Simulation summary

r²SCAN with spin–orbit coupling gives ScTaIr2Sb2 [Pmn21, #31] a VB spin splitting of 0.00 meV, a spin-splitting coefficient αVB of 0.08 eV Å, a conduction-band spin splitting of 150 meV and a SOC-induced spin-splitting parameter α (conduction band) of 1.1 eV Å.

r²SCAN+rVV10 gives cadmium sulfide (CdS) [R3m, #160] a single-crystal elastic constant C11 of 86.4 GPa, a single-crystal elastic constant C12 of 54.9 GPa, a single-crystal elastic constant C13 of 47.4 GPa, a single-crystal elastic constant C33 of 94.8 GPa, a single-crystal elastic constant C44 of 13.8 GPa and a single-crystal elastic constant C14 of 2.6 GPa.

r²SCAN predicts that Sr12MgGa6 [Im-3, #204] has a calculated VBM–CBM gap of 0.0 eV.

r²SCAN predicts that Pt6In2B [Fm-3m, #225] has an absorption cross section per unit volume of a small sphere in water from 400 to 700 nm of 16 μm²/μm³ and an absorption cross section per unit volume of a small sphere in water from 700 to 1350 nm of 2.5 μm²/μm³.

r²SCAN predicts that Mg4MnNb3N8 [R-3m, #166] has a reflectance (λ = 450 nm) of 29 %, a reflectance (λ = 550 nm) of 20 %, a reflectance (λ = 633 nm) of 25 % and a reflectance (λ = 650 nm) of 23 %.

r²SCAN gives Sr3LaNb3O12 [R3, #146] a mean Bader charge on strontium atoms of 1.64 e, a mean Bader charge on lanthanum atoms of 2.19 e, a mean Bader charge on niobium atoms of 2.81 e and a mean Bader charge on oxygen atoms of -1.30 e.

r²SCAN predicts that Ho2RuB6 [Pbam, #55] has a mean imaginary part of the interband dielectric function from 800 to 2500 nm of 12.

r²SCAN+U gives FrNiTiOF5 [Imma, #74] a number of 3d electrons per nickel atom in filled states of 8.1, a VBM-referenced center of mass of the occupied Ni 3d partial DOS of -1.71 eV, a number of 3d electrons per titanium atom in filled states of 1.8, a VBM-referenced center of mass of the occupied Ti 3d partial DOS of -3.24 eV, a number of 2p electrons per oxygen atom in filled states of 4.9 and a VBM-referenced center of mass of the occupied O 2p partial DOS of -1.06 eV.

r²SCAN predicts that Mo3Mn3B8 [Pmm2, #25] has a log-log slope of magnetic moment versus volume of 1.85 and a bulk modulus −V(∂P/∂V) of 265 GPa.

r²SCAN predicts that Sc2PdIn [P4/mmm, #123] has a Sc-3d N(EF) per eV per Sc atom of 0.76, a Pd-4d N(EF) per eV per Pd atom of 0.22, an In-5s N(EF) per eV per In atom of 0.032 and an In-5p N(EF) per eV per In atom of 0.36.

r²SCAN predicts that praseodymium niobate (PrNbO4) [C2/c, #15] has a single-crystal elastic constant C44 of 52.7 GPa, a single-crystal elastic constant C55 of 52.4 GPa, a single-crystal elastic constant C66 of 35.0 GPa, a single-crystal elastic constant C15 of 47.4 GPa, a single-crystal elastic constant C25 of 8.9 GPa and a single-crystal elastic constant C35 of -23.4 GPa.

r²SCAN predicts that PtIn3 [Cmcm, #63] has an ε2 at 3 eV excluding the intraband (Drude) term of 13 and an ε2 at 5 eV excluding the intraband (Drude) term of 6.2.